Calculated properties

formula	functional	remark	result
interstitial hydrogen in amorphous indium tin oxide (In:Sn = 9:1)	HSE06 (relaxed in HSE06)	a learned potential made the glass; not checked against measurements; the RPA puts such levels lower in energy	(+1/-1) transition level standard deviation over samples (most stable site per charge, only hydride configurations in the -1 state) 0.12 eV
interstitial H in a non-crystalline In-Al-Zn mixed oxide (In:Al:Zn = 3:1:2 by moles of metal)	HSE06 (relaxed in HSE06)	a learned potential made the glass; not checked against measurements; the RPA puts such levels lower in energy; some of its traps are shallow in r2SCAN, and may ionise in a larger cell	σ[ε(+1/-1)] over samples, each charge at its lowest-energy site 0.09 eV